Calculated properties

reaction CH2C(C)CH2* → CH2C(C)CH* + H* on Al-terminated RuAl(100) precovered with 1.9 tmm per nm², 1.07 nm² cell, tmm: trimethylenemethane by optB88-vdW//rev-vdW-DF2 (remark: the same calculation in rev-vdW-DF2 missed its lab check on clean surfaces' barriers) → Ea,rev (from separately adsorbed products) 0.59 eV
SiH3Cl* → SiH3* + Cl* step on CsCl-type RuSi(110) with Ru/Si termination and a PF3 precoverage of 3.1 nm⁻², surface cell area 0.97 nm² by optB88-vdW//rev-vdW-DF2 (remark: the same calculation in rev-vdW-DF2 missed its lab check on clean surfaces' barriers; the barrier may be too high, as the path starts above the reactants' lowest state) → Ea,rev (from separately adsorbed products) 0.52 eV, TS energy vs. gas-phase reactant -0.53 eV, ΔΔE_TS (covered − clean, each vs. gas phase) 0.14 eV
SiH2I2(ads) → SiHI2(ads) + H(ads) on Si-terminated tetragonal MoSi2(112), (CH3)3CN-precovered at 2.4 nm⁻², surface cell area 1.65 nm² by RPBE//rev-vdW-DF2 (remark: the barrier may be too low, as DFT didn't follow the whole path) → Ea,rev (from separately adsorbed products) 0.84 eV, TS energy vs. gas-phase reactant 1.14 eV
reaction SiH2I2* → SiH2I* + I* on Si-terminated IrSi(011) (axes b < a < c) precovered with 4.4 PF3 per nm², surface cell area 1.57 nm² by RPBE//rev-vdW-DF2 (remark: an adsorbed state may be short-lived) → Ea,rev (from separately adsorbed products) 1.65 eV
fluorine-assisted abstraction HCOOH* + F* → HCOO* + HF* on Ir(211) precovered with 12.8 F per nm², surface cell area 1.09 nm² by optB88-vdW//rev-vdW-DF2 (remark: the same calculation in rev-vdW-DF2 missed its lab check on clean surfaces' barriers; the layer rearranges into a higher form than its reference, and a lower one may exist; an adsorbed state may be short-lived) → Ea,rev (from separately adsorbed products) 0.77 eV
elementary step SiH3CH3* → SiH2CH3* + H* on the Ni/Si-terminated NiSi(111) surface precovered by 1.9 Me-amd nm⁻², 1.54 nm² cell, Me-amd: N,N'-dimethylacetamidinate by optB88-vdW//rev-vdW-DF2 (remark: the same calculation in rev-vdW-DF2 missed its lab check on clean surfaces' barriers; the layer rearranges into a higher form than its reference, and a lower one may exist; the search may have missed a lower arrangement of the layer) → Ea,rev (from separately adsorbed products) 1.39 eV
O loss from adsorbed HCOOH to give CHOH* and O* on Ru(0001) after preadsorption of 1.3 C5H5 per nm², surface cell area 1.59 nm² by optB88-vdW//rev-vdW-DF2 (remark: the same calculation in rev-vdW-DF2 missed its lab check on clean surfaces' barriers; an adsorbed state may be short-lived) → Ea,rev (from separately adsorbed products) 1.36 eV
WSi2(112) surface reaction SiF4* → SiF3* + F* (tetragonal structure, Si-terminated slab, 9.6 at./nm² of preadsorbed F), surface cell area 1.24 nm² by r2SCAN+rVV10//rev-vdW-DF2 (remark: the same calculation in rev-vdW-DF2 missed its lab check on clean surfaces' barriers; the surface itself rearranges; the layer rearranges into a higher form than its reference, and a lower one may exist; an adsorbed state may be short-lived; may include a further rebuilding of the surface) → Ea,rev (from separately adsorbed products) 1.39 eV
CuI* → Cu* + I* on Al-terminated θ-CuAl2(001) with 15.7 Al/nm² preadsorbed, surface cell area 1.46 nm² by RPBE//rev-vdW-DF2 (remark: the surface itself rearranges; an adsorbed state may be short-lived) → Ea,rev (from separately adsorbed products) 0.17 eV
step HCN* → CH* + N* on N-precovered Al3Sc(111) (Al/Sc termination, 12.1 N nm⁻²), surface cell area 1.16 nm² by optB88-vdW//rev-vdW-DF2 (remark: the same calculation in rev-vdW-DF2 missed its lab check on clean surfaces' barriers; the surface itself rearranges; the layer rearranges into a higher form than its reference, and a lower one may exist; the layer rearranges into a lower form than its reference; the layer has a lower arrangement that the search missed; may include a further rebuilding of the surface) → Ea,rev (from separately adsorbed products) 2.52 eV
H2* → 2 H* on C6H6-precovered Mo(321) (1.8 C6H6/nm²), surface cell area 1.67 nm² by r2SCAN+rVV10//rev-vdW-DF2 (remark: the same calculation in rev-vdW-DF2 missed its lab check on clean surfaces' barriers) → Ea,rev (from separately adsorbed products) 1.25 eV, TS energy vs. gas-phase reactant -0.41 eV
reaction SiHI3* → SiHI2* + I* on Ni-terminated δ-Ni2Si(100) (axes b < a < c) precovered with 2.9 PF3 per nm², surface cell area 1.05 nm² by RPBE//rev-vdW-DF2 (remark: the layer rearranges into a higher form than its reference, and a lower one may exist) → Ea,rev (from separately adsorbed products) 1.17 eV, TS energy vs. gas-phase reactant 0.02 eV
H transfer to the surface (Si2H6* → SiH3SiH2* + H*) on the Si-terminated Mo3Si(110) slab with a preadsorbed F layer of 17.7 atoms nm⁻², surface cell area 1.35 nm² by RPBE//rev-vdW-DF2 (remark: the surface itself rearranges; the layer rearranges into a higher form than its reference, and a lower one may exist; an adsorbed state may be short-lived) → Ea,rev (from separately adsorbed products) 1.66 eV